DFT results

crystal & symmetry & system & functional & remark & result \\
\hline
reaction Al(dmap)I2* → AlI2* + dmap* on Al/Cu-terminated θ-CuAl2(101) & - & dmap: 1-dimethylamino-2-propoxide & r2SCAN+rVV10//rev-vdW-DF2 & this method puts whole depositions too far uphill & reaction energy (each species adsorbed separately) 0.19 eV \\
alpha-Al2O3 & R-3c & nearest-neighbor Ca(Al)–Zr(Al) pair, charge -1, spin 1/2, about C3 symmetry, nucleus: Zr with 6 O at 2.07 to 2.14 Å, part of the defect and with the most spin & r2SCAN on HSE06 geometries & hardly checked against measurements for such a metal; much of the isotropic part may be the PAW potential's error; the isotropic part is numerically unsure by about 3 MHz; the orbital term is left out, and may be large; the isotropic part lacks core polarization; in a test radical the isotropic part was over 25% off the all-electron value & isotropic ⁹¹Zr hyperfine coupling a 56.8 MHz \\
amorphous In-Ga-Zn-O (In:Ga:Zn = 10:1:1) & - & In atom (bonded to 6 O at 2.10 to 2.36 Å), defect-free, melt-quenched sample 6 & HSE06 on r2SCAN geometries & such values missed their lab check, which had only other elements; a learned potential made the glass & quadrupole coupling C_Q of ¹¹⁵In 178 MHz \\
MgO & Fm-3m & nearest-neighbor Sc(Mg)–Sc(Mg) pair, most stable configuration of each charge state & DD-r2SCAN & the supercell may bias an open shell's anisotropy; not checked against measurements & lowest principal value of the elastic dipole (positive if it expands the crystal) (charge +1, Fermi level at the valence band top) 8.7 eV; middle principal value of the elastic dipole (positive if it expands the crystal) (charge +1, Fermi level at the valence band top) 10.6 eV; highest principal value of the elastic dipole (positive if it expands the crystal) (charge +1, Fermi level at the valence band top) 14.5 eV \\
single CuInP2S6-type layer of AgGaP2Se6 & - & geometry optimization started from a polar phase & DFT-PBEsol & not checked against measurements; it has no polar well & lattice constant 6.324 Å; thickness between its outer atomic planes 3.42 Å; electrostatic potential step (vacuum above minus below) 0.000 V \\
TaN & P-62m & interstitial Mg & RPBE on r2SCAN geometries & not checked against measurements; may not be converged with the cell's size & solution energy (against bulk Mg) 9.62 eV \\
a Ge dangling bond (backed by two Ge and one O) near the interface of GeO2 on Ge(001) & - & 0.9 Å into the Ge from interface 1, total charge 0, reaction: Ge-F + H2O → Ge-OH + HF & RPBE & one path at one site in one model; not checked against measurements & energy of the initial state relative to the neutral passivated site alone and H2O in the gas 0.52 eV; energy of the transition state relative to the neutral passivated site alone and H2O in the gas 1.25 eV; energy of the final state relative to the neutral passivated site alone and H2O in the gas 0.53 eV \\
Cl-adsorbed Ir(100) (θ = 6.8 Cl/nm², initially adsorbate-free surface) & - & surface area of 1.18 nm² per cell & r2SCAN+rVV10 & - & number of broken back bonds in the cell 0 \\
(001)Si/Si4O5N2 structure & - & added S atom (bonded to 2 Si at 2.10 to 2.12 Å with an angle of 95°; 4.0 Å into the amorphous Si4O5N2 from the interface) at an N dangling bond (backed by two Si) with S in place of the N (charge 0; 4.0 Å into the amorphous Si4O5N2 from the interface) in a stack & HSE06 ΔSCF & atoms' shifts narrowly missed their lab check; one small model of the interface & core-level S 2p3/2 binding energy (from the valence band maximum of Si, calibrated to one measured line) 161.86 eV \\
gas-phase protolysis RuCp2 + CH3C(O)OH → Ru(CH3C(O)O)Cp + CpH & - & - & ωB97X-D3(BJ) & - & reaction entropy at 298 K and 1 bar 53.4 J/(mol K); zero-point contribution to the reaction enthalpy -7.5 kJ/mol \\
w-AlN & - & nearest-neighbor Ca(Al)–V(N) pair, charge +1, spin 1/2, about Cs symmetry, nucleus: Al with 3 N at 1.82 to 1.84 Å, 3.75 Å from the atom with the most spin & DFT-HSE06 & the isotropic part lacks core polarization & principal ²⁷Al hyperfine value (smallest in size) -2.45 MHz; principal ²⁷Al hyperfine value (middle in size) -9.24 MHz; principal ²⁷Al hyperfine value (largest in size) -9.28 MHz \\
isolated Fe adatom on W(110) & - & - & transition-state theory on r2SCAN+rVV10 & this method missed its lab check on barriers & rate per path of hopping in the easiest direction (25 °C) 4900 s⁻¹; rate per path of hopping in the easiest direction (100 °C) 250000 s⁻¹; rate per path of hopping in the easiest direction (250 °C) 2.2e+07 s⁻¹; rate per path of hopping in the easiest direction (400 °C) 2.7e+08 s⁻¹ \\
IrO2 & P4_2/mnm & Re(i) & optB86b-vdW on r2SCAN geometries & not checked against measurements; it pushes an atom of Ir off its site & solution energy (against bulk Re) 4.21 eV \\
a-InGaZnO4 at a low density of 5.24 g/cm³ & - & O atom (of a hydroxyl; neighbours Zn at 1.91 Å (which has 3 O), Zn at 1.95 Å (4 O); H at 0.968 Å; 0.97 Å from the defect) at interstitial H (charge +1; as a hydroxyl; nearest metals Zn at 2.5 Å, Zn at 2.6 Å, Ga at 3.3 Å, Zn at 3.4 Å and In at 3.4 Å) & LAK ΔSCF on r2SCAN geometries & a learned potential made the glass; includes a lasting rearrangement of the glass; without the cell's charged background, about 0.2 eV higher per unit of positive charge & core-level O 1s binding-energy shift (relative to its element's mean in the defect-free film) 1.11 eV \\
wurtzite-type GaN with strontium substituted on 12.5% and zirconium on 12.5% of the cation sites & - & cell relaxed to zero stress, single Ga36Sr6Zr6N48 SQS, all units switched together via the layered hexagonal phase & r2SCAN+rVV10 & - & volume per cation site (at the transition state) 25.05 Å³; c/a ratio (at the transition state) 1.375; calculated band gap (at the transition state) 1.27 eV \\
the reaction AlI3* → AlI2* + I* on Al-terminated Al3Ti(110) precovered with 15.0 F per nm² & - & 1.4 nm² cell & RPBE//rev-vdW-DF2 & the surface itself rearranges; it may split as it lands; the layer has a lower arrangement that the search missed; the layer rearranges into a higher form than its reference, and a lower one may exist; may include a further rebuilding of the surface; only an estimate, as no saddle converged & activation barrier from the adsorbed reactant 1.90 eV \\